Computed values

gaseous PO2H, name: hydridodioxophosphorus / ωB97X-D3(BJ) / distance between the central P atom and a coordinating O atom: 1.451 Å / interatomic distance d(P-H): 1.402 Å / H–P–O valence angle: 113 deg / angle O-P-O: 135 deg
gas-phase electron-impact dissociative ionization e + LuCl3 → LuCl2⁺ + Cl + 2e / CCSD(T)//ωB97X-D3(BJ) (remark: not checked against measurements) / E_th (thermochemical, 0 K): 12.12 eV
gas-phase dissociative ionization e⁻ + ZnCp2 → ZnCp + Cp⁺ + 2 e⁻ / PBE0-D3(BJ)//ωB97X-D3(BJ) (remark: not checked against measurements) / E_th (thermochemical, 0 K): 10.69 eV
the reaction iPr-amd* → CH3CH(CH2)NC(CH3)NCH(CH3)CH3* + H* on Al/Co-terminated CoAl(110), iPr-amd: N,N'-diisopropylacetamidinate / harmonic transition-state theory on RPBE//rev-vdW-DF2 (remark: the program warned about an electronic state) / log₁₀ of the forward rate constant k_f (s⁻¹) at 200 °C: 9.7 / log₁₀ of the forward rate constant k_f (s⁻¹) at 300 °C: 10.3 / log₁₀ of the forward rate constant k_f (s⁻¹) at 400 °C: 10.7 / log10 of the reverse rate coefficient in s⁻¹ per surface site at 300 °C, for unit coverages of the reacting species: 4.2
amorphous In-Zn oxide (In:Zn = 2:1), O atom (bonded to 3 In and 1 Zn; 3.61 Å from the defect) at interstitial H (charge -1; as a hydroxyl; nearest metals Zn at 2.2 Å, In at 2.6 Å, Zn at 2.9 Å, In at 3.1 Å and In at 3.1 Å) / HSE06 on r2SCAN geometries (remark: such values missed their lab check; a learned potential made the glass; the structure isn't a minimum in HSE06; it may ionize in a larger cell; metals trap two of the electrons, and in HSE06 such forms are almost never as stable as charge +1; includes a lasting rearrangement of the glass) / ¹⁷O quadrupole coupling constant (C_Q): 1.50 MHz
BH/Mo(110), simulation cell of 1.12 nm² in the surface plane / rev-vdW-DF2 / work function at an adsorbate density of 0.9 nm⁻²: 4.89 eV / average Bader charge per adsorbate at a coverage of 0.9 nm⁻²: -0.70 e / work function at an adsorbate density of 5.3 nm⁻²: 5.28 eV / average Bader charge per adsorbate at a coverage of 5.3 nm⁻²: -0.33 e / work function at an adsorbate density of 8.0 nm⁻²: 5.41 eV / average Bader charge per adsorbate at a coverage of 8.0 nm⁻²: -0.39 e
Al3Ta (tantalum trialuminide) [No. 139], jump of one host Al atom into a neighboring Al vacancy, Al(2b) → Al(4d) jump, d = 2.86 Å, fractional displacement (0, -0.5, 0.25), D0_22 structure / LAK + a wind-force scattering model (remark: the same calculation in r2SCAN missed its lab check; may be far off, as the crystal has few carriers; the calculated sign isn't robust; its sign is often wrong in transition metals) / electron-wind coefficient K = Z*_wind ρ for current along the jump (negative for a push along the electron flow): -26 micro-ohm cm
CHCC* → CHC* + C* on Si-terminated PtSi(011) (b < a < c setting) / optB88-vdW//rev-vdW-DF2 (remark: not checked against measurements) / reaction energy with each species adsorbed separately: 1.39 eV
ordered Hf0.5Zr0.5O2 [No. 7], F_{O} center, polar orthorhombic phase, Hf and Zr in alternate (001) planes, charge 0, spin 1/2, on the O site with 1 Hf and 2 Zr at a mean 2.11 Å, about C1 symmetry, nucleus: Zr with 7 O at 2.07 to 2.22 Å, 3.33 Å from the atom with the most spin / DD-PBE0 on HSE06 geometries (remark: hardly checked against measurements for such a metal; much of the isotropic part may be the PAW potential's error; the isotropic part is numerically unsure by about 3 MHz; the orbital term is left out, and may be large; the isotropic part lacks core polarization) / isotropic component of the ⁹¹Zr hyperfine tensor: 16.1 MHz
neutral complex [Sn(SO4)(H2O)3] in water, seesaw, singlet, ligand bound by 1 sulfuryl O; ligand, in any protonation state: sulfate / ωB97M-V/SMD//B3LYP-D4 with 12 explicit outer waters / total charge on the outer waters from IAO population analysis: 0.03 e
Ni substituting for Si at the Σ5 (310)[001] symmetric tilt grain boundary in fluorite NiSi2, one antisite atom per 0.92 nm² / RPBE (remark: not checked against measurements) / energy change on moving the solute from a substitutional site in bulk NiSi2 to the most stable segregation site: 0.07 eV
Pt(MeCp)Me3 adsorbed on TiN(111), with a full layer of O in the places of the next N, and H on one O in three, molecular adsorbate, areal density 1.08 nm⁻² / r2SCAN+rVV10 (remark: an idealized termination) / surface deformation energy: 0.01 eV / adsorbate preparation energy: 0.05 eV / interaction energy between the deformed adsorbate and the deformed surface: -0.94 eV / nonlocal dispersion component of E_ads: -0.59 eV
scission of surface-bound CC(O)CHCO into surface-bound OCCHCO and a carbon adatom on Co(0001) / harmonic transition-state theory on RPBE//rev-vdW-DF2 / log₁₀ of the forward rate constant k_f (s⁻¹) at 200 °C: 5.5 / log₁₀ of the forward rate constant k_f (s⁻¹) at 300 °C: 6.8 / log₁₀ of the forward rate constant k_f (s⁻¹) at 400 °C: 7.7 / log10 of the reverse rate coefficient in s⁻¹ per surface site at 300 °C, for unit coverages of the reacting species: 6.7
B4 zinc oxide, C_{O} center, most stable geometry for each charge state / r²SCAN (remark: one charge would lose its carrier to a band; not checked against measurements) / (0/-) level relative to the valence band maximum: 1.34 eV / ∂(ε(0/-1) − E_VBM)/∂P: -2 meV/GPa / pressure coefficient of the (0/-1) transition level relative to the conduction band, as depth below the CBM: 13 meV/GPa
Sn-substituted Pbca ZrO2 (antipolar orthorhombic), Sn/(all cations) = 18.8%, 0 GPa, Zr26Sn6O64 quasirandom supercell, single configuration / PBEsol (remark: not checked against measurements) / relative energy (polar Pca2_1 phase = 0): -5.2 meV per formula unit
fcc silver / PBEsol + Boltzmann transport with electron-phonon scattering / phonon-limited electrical resistivity at 295 K: 1.60 micro-ohm cm / electron mean free path λ at 295 K, from the ρλ product and the phonon-limited resistivity: 52.3 nm